Computed values

- TaNb₃PN₃ [Cm]: optB88-vdW (remark: doubtful: it includes the strain energy of another functional's geometry) energy relative to the composition-weighted average of TaNb₃P₄ and TaNb₃N₄ in their Cm forms 180.8 meV atom⁻¹